{"compound": "zinc-blende CdTe", "space_group": "F-43m", "system": "F on Te's site next to a vacancy of Cd, charge +1, atom: Cd with 1 F at 2.20 Å and 3 Te at 2.80 to 2.92 Å, 2.2 Å from the defect", "method": "r2SCAN ΔSCF", "remark": "such values missed their lab check, which had only other elements", "Cd 3d core-electron binding energy shift (ΔCEBE) relative to the pristine lattice [eV]": 0.24, "initial-state Cd 3d binding-energy shift with respect to the pristine crystal [eV]": 0.01, "final-state contribution to the Cd 3d core-level shift relative to the perfect crystal [eV]": 0.23}